Cs₂AuH₅ (I4mm)
functional: HSE03
electron band mass: 0.78 m₀

Ni₅Cu₃In₄ (P3m1), lattice parameters set to Ni₅Ag₃In₄ values
functional: r2SCAN-L
D(E) averaged from about 0.4 eV below to about 0.4 eV above EF: 0.673 states/eV per atom

V₂CrGaO₆ (R3)
functional: vdW-DF-C09
D(E) averaged from about 0.2 eV below to about 0.2 eV above EF: 0.515 states/eV per atom
spin polarization near the Fermi level: 100 %
highest spin moment of any atom: 2.327 μ_B

FeNi₂B (Pnma), +1% equibiaxial strain in (001)
functional: DFT (r2SCAN)
D(E) averaged from about 0.4 eV below to about 0.4 eV above EF: 0.588 states/eV per atom
spin polarization near the Fermi level: -42.28 %
highest spin moment of any atom: 2.790 μ_B

AgSnCl₃ (P1)
functional: DFT-PBEsol
lowest optical phonon frequency at Γ (imaginary shown as negative): 30.03 1/cm
ε∞ (isotropic average): 3.943
direction-averaged n(0): 1.986

CaCrRh₂ (P4/mmm), under 9 GPa
functional: PBEsol+DMFT
largest long-lived d-shell local moment in the paramagnetic state: 2.124 μ_B
maximum equal-time d-shell moment: 2.793 μ_B

HfPdSi (Pnma), +1.5% equibiaxial strain in (001)
functional: DFT (r2SCAN)
longest Pd bond length in the first coordination shell: 3.124 Å
perpendicular strain ε⊥ along the (001) normal: -1.034 %

VHf₂Se₆ (P3̄1m)
functional: BEEF-vdW
enthalpy of formation: -1.06 eV atom⁻¹

Mg₂ZnTe₃ (Immm)
functional: DFT (r2SCAN)
mean atomic volume: 25.5 Å^3/atom

Sc₂TiInO₆ (R3), under 4 GPa
functional: DFT-PBEsol
mean atomic volume: 11.4 Å^3/atom

MnFe₈Pd₂Ni (Pmm2), +1.2% uniaxial strain parallel to [001]
functional: hybrid DFT (HSE06)
theoretical bandgap: 0.00 eV

Cu3TaS3Te (R3m), +2% uniaxial strain along [1-100], other dimensions held
functional: hybrid DFT (HSE06)
mean nearest-neighbour (NN) spacing: 2.357 Å
minimum first-shell distance around Te: 2.632 Å